| Crystal | Space group | Case | Method | Remark | Electron affinity [eV] | experimental value |
|---|---|---|---|---|---|---|
| ordered InSe₀.₅S₀.₅ | R3m, No. 160 | ultrathin sheet, 2-layer | BLYP+D3(BJ) | doubtful | 4.80 | - |
| InScYN₃ | - | (010) thin film, thickness ≈ 7 Å, indices referred to the ordered cell | LAK | - | 2.36 | - |
| wurtzite AlSb(112̄0) surface | - | film thickness 6.5 Å | PBEsol+D3(BJ) | - | 4.60 | AlSb (zincblende, F-43m): electron affinity 3.65 eV |
| ordered GaP₀.₅As₀.₅(112̄0) surface | P3m1, No. 156 | film thickness 4.0 Å | HSE06@PBE | - | 3.49 | - |
| ZnMgSr₄N₄(100) surface | Cmmm, No. 65 | film thickness 5.4 Å | DFT-r2SCAN | - | 2.49 | - |
| ordered CrCl₁.₅Br₁.₅ | - | ultrathin sheet | RPBE+U | doubtful | 4.67 | - |
| Si2GeSn | P3m1 | (11-20) surface, 8.1 Å film, hydrogen-capped | DFT-PBEsol | - | 3.36 | - |
| ordered Mg₀.₅Zn₀.₅Cl₂ | P2/m, No. 10 | ultrathin sheet, 1L nanosheet | DFT-HSE06 | - | 2.76 | - |
| SnMgCTe | - | (112̄0) thin film, slab thickness of about 8 Å, indexed in the ordered cell, Te atoms nearest the surface replaced with Se | DFT-PBE | - | 4.39 | - |
| AlGaLi₂O₄(010) surface | C2/m, No. 12 | film thickness 7.2 Å | HSE06@PBE | - | 2.93 | - |
| AsSbBr₃I₃ | - | ultrathin sheet | DFT-PBE | doubtful | 4.19 | - |
| CdHgZnTe3 | Cm | (010) surface, 6.9 Å film | DFT-PBEsol | - | 4.01 | - |
| zincblende HgS(110) surface | - | film thickness 18.7 Å | PBE+D3 | - | 5.21 | - |
| Sn₂Ge₂Se₃Te | Pm, No. 6 | ultrathin sheet, 2-layer | DFT-PBEsol | doubtful | 3.88 | - |
| ordered Ge₀.₅Si₀.₅O₂(010) surface | P2₁2₁2, No. 18 | film thickness 9.4 Å | DFT-PBE | - | 4.36 | - |
| GaCuAsCl(010) surface | Cc, No. 9 | film thickness 3.9 Å | PBE+D4 | - | 3.34 | - |